Computed values

- HfRh6Si4 in P-6m2, hexagonal, neutral vacancy on the Si sublattice (VSi) (9-fold site), 33-atom supercell, elemental reference states: r2SCAN+SOC ΔEf 3.85 eV
- LiAgGa2Se4 in I-4, tetragonal, neutral Se-on-Ag antisite defect (SeAg), 32-atom supercell, elemental reference states: r²SCAN ΔEf 2.04 eV
- HfTaAl4 in F-43m, cubic, neutral vacancy on the Hf sublattice (VHf), 48-atom supercell, elemental reference states: PET-OMAD-S (machine-learned potential) ΔEf 3.17 eV
- Fe5Pt3 in Cmmm, orthorhombic, neutral Fe-on-Pt antisite defect (FePt) (next to 8 Fe and 4 Pt), 32-atom supercell, Pt-rich conditions: LDA (remark: doubtful: it includes the strain energy of another functional's geometry) ΔEf 1.11 eV
- Sc3CoAl5 in Amm2, orthorhombic, neutral vacancy on the Al sublattice (VAl) (6-fold site), 36-atom supercell, elemental reference states: r2SCAN+rVV10 ΔEf 2.26 eV
- RuRh2Al3 in P4/mmm, tetragonal, neutral H interstitial (H_i), 24-atom supercell, elemental reference states: HSE (remark: doubtful: it includes the strain energy of another functional's geometry) ΔEf 0.35 eV
- BaCu2Si in R-3m, neutral Cu vacancy, 32-atom cell, from the pure elements: GAM (remark: doubtful: it includes the strain energy of another functional's geometry) ΔEf 0.84 eV
- Rb2MgCdF6 in Fm-3m, cubic, neutral vacancy on the F sublattice (VF), 30-atom supercell, elemental reference states: r2SCAN+D4 (remark: doubtful: it includes the strain energy of another functional's geometry) ΔEf 5.81 eV
- YbNi2 in Fd-3m, cubic, neutral vacancy on the Yb sublattice (VYb), 24-atom supercell, Ni-rich conditions: HSE (remark: doubtful: it includes the strain energy of another functional's geometry) ΔEf -0.36 eV
- BaAgGa6 in P4/mmm, tetragonal, neutral vacancy on the Ag sublattice (VAg), 32-atom supercell, elemental reference states: GGA-PBEsol ΔEf 0.69 eV
- Ca2Rh3AgO8 in R3m, rhombohedral, neutral vacancy on the Ca sublattice (VCa) (6-fold site), 56-atom supercell, elemental reference states: r²SCAN ΔEf 7.30 eV
- HfTi3Ni3Si5 in Pm, monoclinic, neutral Si-on-Ti antisite defect (SiTi) (next to 3 Ni, 7 Si and 2 Ti), 24-atom supercell, elemental reference states: r²SCAN (remark: doubtful: a reported test of magnetic order or of stability may not show what is said of it) ΔEf -0.09 eV